crystal & system & theory & remark & Fermi contact term a_iso for ⁶⁷Zn [MHz] & principal ⁶⁷Zn hyperfine coupling constant of smallest magnitude [MHz] & intermediate-magnitude ⁶⁷Zn A-tensor principal component [MHz] & principal ⁶⁷Zn HFCC (largest in magnitude) [MHz] \\
\hline
amorphous In-Ga-Zn oxide (In:Ga:Zn = 1:3:6) & Zn atom (neighbours O at 1.92, 1.95, 2.15 and 2.37 Å; nearest metal In at 2.81 Å; 1.94 Å from the defect) at an O vacancy with one H 2.8 Å away (charge 0; as H on metal; the missing O was bonded to 2 In, 1 Ga and 1 Zn; the metals nearest to the vacant site are In at 1.2 Å, Zn at 1.9 Å, Ga at 2.5 Å, In at 3.2 Å and Zn at 3.4 Å) & HSE06 on r2SCAN geometries & not checked against measurements; a learned potential made the glass; it may ionize in a larger cell; the isotropic part lacks core polarization; this form is never the stable one in HSE06 & 132 & 125 & 129 & 143 \\